First-principles data

diamond cubic Si (Fd-3m), Sb on Si's site next to interstitial Si, charge 0, spin 1/2, about Cs symmetry, nucleus: Si with 3 Si at 2.30 to 2.34 Å and 1 Sb at 2.45 Å, part of the defect, 2.45 Å from the atom with the most spin; DD-PBE0 on HSE06 geometries (remark: the isotropic part lacks core polarization); ²⁹Si isotropic hf coupling (Axx + Ayy + Azz)/3: 6.25 MHz; anisotropic ²⁹Si hyperfine constant b (A∥ = a + 2b): -0.99 MHz
4H-SiC (P63mc), interstitial Si, 4H polytype, charge -1, spin 1/2, about C1 symmetry, nucleus: Si with 4 C at 1.88 to 1.92 Å, 2.91 Å from the atom with the most spin; hybrid DFT (HSE06) (remark: this charge is never the stable one; the isotropic part lacks core polarization); ²⁹Si isotropic hf coupling (Axx + Ayy + Azz)/3: -3.37 MHz; anisotropic ²⁹Si hyperfine constant b (A∥ = a + 2b): -1.23 MHz